First-principles data

rhombohedral RaTl$_2$Bi$_2$Se$_2$ (R$\bar{3}$m)
functional: r²SCAN+rVV10
net moment: 0.00 μB per atom

monoclinic Mg$_6$V$_4$As$_2$O$_{21}$ (C2)
functional: r2SCAN
net moment: 0.00 μB per atom

orthorhombic KBr$_3$ (potassium tribromide) (Pnma)
functional: r²SCAN+rVV10
net moment: 0.00 μB per atom

hexagonal ordered Hg$_{0.5}$Cd$_{0.5}$ (P6/mmm)
functional: r²SCAN+rVV10
net moment: 0.00 μB per atom

Ca2ZnSi3 (P-6m2)
functional: r2SCAN
net moment: 0.00 μB per atom

triclinic NaCaIBr$_2$ (P$\bar{1}$)
functional: r²SCAN+rVV10
net moment: 0.00 μB per atom

tetragonal Li$_2$RuSi (P4/nmm)
functional: PBEsol
net moment: 0.00 μB per atom

wurtzite indium monoarsenide (P6$_3$mc)
functional: HSE06
net moment: 0.00 μB per atom

hexagonal yttrium indate (P6$_3$cm)
functional: r2SCAN
net moment: 0.00 μB per atom

monoclinic W$_2$O$_3$Br$_4$ (C2/m)
functional: r2SCAN
remark: the magnetic order is undecided
net moment: 0.18 μB per atom

rhombohedral CsY$_3$S$_4$ (R$\bar{3}$m)
functional: r2SCAN
net moment: 0.00 μB per atom

BaAu3Ge (P4mm)
functional: r2SCAN
net moment: 0.00 μB per atom